We ran DFT-LDA on Co_Os in PuOsB₄ (plutonium osmium boride) (Cmmm) (1 in 4) (remark: not the ground state; doubtful: it includes the strain energy of another functional's geometry) and found that its substitution energy is -0.14 eV.

When Cd substituting for Au in PdAuSn (I4mm) (1 in 9) is calculated with r²SCAN+SOC, the substitution energy is 0.05 eV.

When Al_In (site 2 of 2) in Ni₆In₂SnSb (nickel indium tin antimonide) (P2) (1 in 6) is calculated with PET-OMat-S (machine-learned potential), the substitution energy is -0.38 eV.

We ran BLYP on vanadium replacing Ta in L12 TaRh₃ (Pm3̄m) (1 in 8) (remark: doubtful: it includes the strain energy of another functional's geometry) and found that its substitution energy is 0.93 eV.

We ran HSE06 hybrid DFT on Sc substituting for Ti in TiGa6 (P63/mmc) (1 in 6) and found that its substitution energy is -0.43 eV.

We ran SOGGA on Y_La in LaAuSi (lanthanum gold silicide) (P6̄m2) (1 in 8) and found that its substitution energy is 0.02 eV.

We ran GGA-PBEsol on Au_Pd (site 2 of 2) in Hf-Fe-Pd compound HfFePd₆ (P6₃/mmc) (1 in 24) and found that its substitution energy is 0.20 eV.

When Cu_Zn (site 3 of 5) in Ca-Zn-In compound Ca₂Zn₇In (C222) (1 in 21) is calculated with r2SCAN meta-GGA, the substitution energy is 0.33 eV.

When W_Nb in Zr₂NbSi₂ (zirconium niobium silicide) (P4/mbm) (1 in 6) is calculated with GGA-PBEsol, the substitution energy is 0.62 eV.

When Se_S (site 4 of 4) in TaSn₃S₈ (tantalum tin sulfide) (P3̄m1) (1 in 24) is calculated with rVV10, the substitution energy is 0.40 eV.

When Al_Co in Zr-Co-Pb compound Zr₅CoPb₃ (P6₃/mcm) (1 in 4) is calculated with rev-vdW-DF2 (remark: doubtful: it includes the strain energy of another functional's geometry), the substitution energy is -0.39 eV.

We ran r²SCAN+rVV10 on Cu substituting for Mn in MnFeSi2 (Fm-3m) (1 in 8) and found that its substitution energy is 0.59 eV.

We ran GGA-PBEsol on In_Sn in Zr-Au-Sn compound Zr₆AuSn (Pm3̄) (1 in 4) and found that its substitution energy is 0.64 eV.

We ran r²SCAN+rVV10 on Si_Se (site 2 of 3) in zirconium triselenide (ZrSe₃) (P2₁/m) (1 in 24) and found that its substitution energy is 1.85 eV.

We ran MACE-MPA-0 (machine-learned potential) on Se_Te (4-fold site) in PdTe₄ (palladium telluride) (Pmna) (1 in 32) (remark: doubtful: it includes the strain energy of another functional's geometry) and found that its substitution energy is 0.20 eV.

When Ni_Mo in 2H-molybdenum diselenide (1 in 8) is calculated with r²SCAN+D3(BJ), the substitution energy is 3.70 eV.

When Bi_Sb (site 3 of 4) in In₃Al₂AsSb₄ (C2) (1 in 12) is calculated with PET-MAD-S 1.6 (machine-learned potential), the substitution energy is 0.54 eV.

We ran vdW-DF-cx on Pt substituting for Ag in AgP3O8 (C2/m) (1 in 4) (remark: doubtful: it includes the strain energy of another functional's geometry) and found that its substitution energy is 3.13 eV.

We ran r2SCAN meta-GGA on P substituting for N (site 1 of 4) in InAl3N4 (P21) (1 in 16) and found that its substitution energy is 2.86 eV.

When Rh_Sr in cubic perovskite STO (1 in 8) is calculated with HSE06 hybrid DFT (remark: doubtful: the cell's symmetry or starting geometry may have kept it from a lower structure), the substitution energy is 8.37 eV.

We ran GGA-PBEsol on In substituting for Tl (site 2 of 2) in AuTlSb (Pna21) (1 in 8) and found that its substitution energy is -0.13 eV.

When Li_Mg (4-fold site) in Mg-Zn-Ga compound Mg₅ZnGa₂ (P6₃/mmc) (1 in 30) is calculated with PET-MAD-S 1.6 (machine-learned potential), the substitution energy is -0.29 eV.

When S_I in ThPbI₆ (thorium lead iodide) (P3̄1c) (1 in 24) is calculated with vdW-DF2 (remark: doubtful: it includes the strain energy of another functional's geometry), the substitution energy is 1.59 eV.

We ran HSE06 hybrid DFT on Mo_Ta in Ti₃Ta₂C₄ (titanium tantalum carbide) (C2/m) (1 in 6) (remark: doubtful: it includes the strain energy of another functional's geometry) and found that its substitution energy is 0.97 eV.